According to optB88-vdW, C$_4$H$_{20}$Cl$_6$Ir$_2$O$_6$ [P$\bar{1}$] (-1.5% axial strain in the [100] direction) has a calculated energy gap of 2.08 eV. At the HSEsol level, Hg3ZnTe4 [Fmm2] shows a calculated energy gap of 0.30 eV. At the DFT (r2SCAN) level, intermetallic Sc$_4$RhCo$_2$Hg [R$\bar{3}$m] ((0001) plane strained biaxially by -1.2%) shows a calculated energy gap of 0.00 eV. According to hybrid DFT (HSE06), Ba3GeAlSn2 [Imm2] (-1.5% uniaxial strain along [100]) has a calculated energy gap of 0.00 eV. At the HSE12 level, sodium cadmium indium sulfide (NaCd$_2$InS$_4$) [Cm] (same cell size and shape as AgCd$_2$InS$_4$) shows a calculated energy gap of 2.71 eV. At the mBEEF level, KC$_2$N$_2$I [C2/m] shows a calculated energy gap of 5.07 eV. According to PBEsol+SOC, intermetallic Cr$_2$FeGa [F$\bar{4}$3m] (remark: doubtful) has a calculated energy gap of 0.00 eV. According to PBEsol+D3(BJ), SO$_2$ [Aea2] has a calculated energy gap of 2.47 eV. According to hybrid DFT (HSE06), intermetallic Ba$_2$FeCu$_3$Ga$_{10}$ [Cm] (at 10 GPa) has a calculated energy gap of 0.00 eV. According to DFT (r2SCAN), niobium oxide (Nb$_{17}$O$_{47}$) [P2/m] (same cell size and shape as W$_{17}$O$_{47}$) has a calculated energy gap of 0.00 eV. According to DFT-PBEsol, lead cadmium zinc selenide (Pb$_2$CdZnSe$_4$) [Pm] has a calculated energy gap of 0.97 eV. At the TPSSh level, Mg4Sn3GeN8 [P1] shows a calculated energy gap of 2.17 eV. According to hybrid DFT (HSE06), silver nickel iodide (AgNiI$_4$) [C2] has a calculated energy gap of 0.84 eV. According to r2SCAN+D4, gallium aluminum nitride (GaAl$_4$N$_5$) [I$\bar{4}$] (+1% axial strain in the [110] direction) has a calculated energy gap of 3.89 eV. At the DFT (r2SCAN) level, intermetallic Fe$_3$Co$_3$Pd$_2$ [P4mm] (at 12 GPa) shows a calculated energy gap of 0.00 eV. According to DFT-PBEsol, PrMo2Si2C [P4/mmm] (-0.75% biaxial strain in the (001) plane) (remark: 4f levels left out) has a calculated energy gap of 0.00 eV. At the hybrid DFT (HSE06) level, manganese titanium fluoride (MnTiF$_6$) [Fm$\bar{3}$m] shows a calculated energy gap of 3.60 eV. According to hybrid DFT (HSE06), hafnium niobium germanide (Hf$_2$NbGe$_2$) [P4/mbm] (same cell size and shape as Ti$_2$NbGe$_2$) has a calculated energy gap of 0.00 eV. According to DFT (LDA), intermetallic PtAu$_2$Ag$_4$ [Cmmm] has a calculated energy gap of 0.00 eV. At the DFT-PBEsol level, intermetallic Y$_3$In$_4$Al$_2$ [C2/m] shows a calculated energy gap of 0.00 eV. At the r2SCAN+SOC level, silver sulfide (Ag$_2$S$_3$) [Immm] shows a calculated energy gap of 0.00 eV. According to DFT (r2SCAN), intermetallic Pd$_8$InSn$_2$ [C2/m] (same cell size and shape as Au$_8$InSn$_2$) has a calculated energy gap of 0.00 eV. According to hybrid DFT (HSE06), strontium tungsten oxide (Sr$_2$W$_3$O$_8$) [C2/m] (remark: doubtful: a missing or small moment may come from starting with too little spin, or none) has a calculated energy gap of 0.00 eV. At the DFT (LDA) level, aluminum telluride (Al$_3$Te$_4$) [C2/m] shows a calculated energy gap of 0.00 eV. According to DFT (r2SCAN), copper bismuth scandium selenide (Cu$_2$BiScSe$_4$) [Pmm2] has a calculated energy gap of 0.69 eV. At the HISS level, C$_6$H$_{14}$Fe$_2$N$_4$O$_4$Te$_2$ [P$\bar{1}$] shows a calculated energy gap of 2.42 eV. At the hybrid DFT (HSE06) level, intermetallic Zr$_3$Ti$_3$Ir$_2$ [R32] shows a calculated energy gap of 0.00 eV. According to hybrid DFT (HSE06), Ge$_3$Si [Imm2] has a calculated energy gap of 0.72 eV. At the M05-2X level, tetragonal CHN [I4mm] (at 2 GPa) shows a calculated energy gap of 11.13 eV. According to HISS, Cd$_2$Sn$_2$Sb$_3$P [C2] has a calculated energy gap of 0.62 eV. According to HSE06@PBE, gallium aluminum arsenide (GaAl$_3$As$_4$) [P$\bar{4}$3m] has a calculated energy gap of 1.81 eV. Measurements on Ga0.25Al0.75As (alloy, F-43m) find a band gap of 2.0 eV (300 K, indirect, Schottky barrier photoresponse). According to DFT (r2SCAN), sodium erbium telluride (NaErTe$_2$) [R$\bar{3}$m] has a calculated energy gap of 0.23 eV.